1. orthorhombic PdAu5In2 in Pbam: PET-MAD-S 1.6 (machine-learned potential) polycrystalline shear modulus in the Voigt-Reuss-Hill approximation 14.98 GPa, Hill-averaged Young's modulus 42.93 GPa, polycrystalline Poisson's ratio ν (Hill average) 0.433
2. monoclinic indium tantalate (InTaO4) in C2/m, (0 0 1) face, film thickness 13.2 Å: r2SCAN meta-GGA surface energy γ 1.17 J m-2
3. hexagonal NiFe in P63/mmc, Pt_Ni defect, 1/18 substitution: r2SCAN meta-GGA (remark: doubtful) net spin magnetisation per cell 63.2 Bohr magnetons
4. CrGaSe3 in P21/m: rVV10 lowest zone-center optical phonon frequency (negative if imaginary) 35.38 cm-1
5. Pt3AgCu8, (001) thin film, parent-cubic {111} orientation, thickness of about 13 Å, with replacement of the outermost copper by cobalt: r2SCAN meta-GGA total magnetic moment per atom 0.37 μB/atom
6. Cd2ZnSeTe2 in I-4m2, (100) surface, 8.8 Å film: HSE06 hybrid DFT computed lowest direct bandgap 2.139 eV
7. Zr2SiGeO8 in I-4m2: GGA-PBEsol mean atomic volume 11.4 A^3/atom
8. tetragonal Hf4NbC2N3 in I4mm: r2SCAN+SOC near-Fermi-level density of states (DOS, window half-width ≈ 0.2 eV) 0.309 states/eV per atom
9. YCu3Al2 in Cmcm, La substituting for Y, 1 in 4: r2SCAN+SOC near-Fermi-level density of states (DOS, window half-width ≈ 0.4 eV) 0.391 states/eV per atom
10. Ir2PdZn4 in I4/mmm, neutral Pd vacancy, 28-atom cell: r2SCAN meta-GGA near-Fermi-level density of states (DOS, window half-width ≈ 0.4 eV) 0.272 states/eV per atom
11. rhombohedral Ti2ZrMoC4(11-20) surface in R3m, film thickness 6.2 Å: PET-OMAD-S (machine-learned potential) surface energy γ 3.25 J m-2
12. trigonal HfMoN2 in P312, Nb_Mo defect (site 1 of 3), 1/9 substitution: r2SCAN-L near-Fermi-level density of states (DOS, window half-width ≈ 0.4 eV) 0.324 states/eV per atom
13. tetragonal Sc5AgS8 in I-4m2, P_S defect (next to 4 Sc), 1/16 substitution: r2SCAN meta-GGA ΔE_sub 3.26 eV
14. orthorhombic RhCo3Ir5 in Imm2: MACE-MPA-0 (machine-learned potential) ΔEf 0.04 eV/atom
15. TiMo4S8Se2, neutral Se_Mo defect (site 3 of 4) in a sheet, 30-atom supercell, elemental reference states: GGA-PBEsol formation enthalpy 5.91 eV
16. tetragonal Fe3PtNi4 in I4/mmm, neutral Vac_Fe defect (next to 4 Fe and 8 Ni), 32-atom supercell, elemental reference states: r2SCAN+rVV10 formation enthalpy 1.68 eV
17. inverse Heusler Mn2CoGa(1 1 0) surface, film thickness 4.0 Å: GGA-PBEsol mean nearest-neighbor separation 2.492 angstrom, distance between the top and bottom atomic planes of the slab 2.912 angstrom, minimum distance between any two atoms 2.469 angstrom
18. Ca2SF2, (11-20) thin film, thickness ≈ 10 Å, indices referred to the ordered cell, Sr substituted for the outermost Ca: r2SCAN meta-GGA computed band gap Eg 3.22 eV
19. YAu6Al in C2/m, neutral Al vacancy, 32-atom cell: HSE06 hybrid DFT near-Fermi-level density of states (DOS, window half-width ≈ 0.4 eV) 0.283 states/eV per atom
20. orthorhombic W3CrB4 in Imm2: SevenNet-0 (machine-learned potential) lowest zone-center optical phonon frequency (negative if imaginary) 49.05 cm-1
21. MoCuAl2 in Cmmm, neutral Mo vacancy, 32-atom cell, from the pure elements: MACE-MPA-0 (machine-learned potential) formation enthalpy 0.99 eV
22. CsNaHgS2 in C2/m, neutral H interstitial, 30-atom cell: r2SCAN meta-GGA displacement d_max of the most displaced host atom 0.617 angstrom
23. trigonal Pt4PdCu7 in P-3m1, Mn_Cu defect (site 1 of 4), doped with 14.3% manganese: GGA-PBEsol near-Fermi-level density of states (DOS, window half-width ≈ 0.4 eV) 0.576 states/eV per atom, spin polarisation near the Fermi level 4.31 %, net spin magnetisation per cell 3.892 Bohr magnetons, largest on-site spin moment 3.417 Bohr magnetons
24. monoclinic Ti4MoBi(0 1 0) surface in C2/m, film thickness 6.8 Å: DFT-LDA E_vac − EF 3.58 eV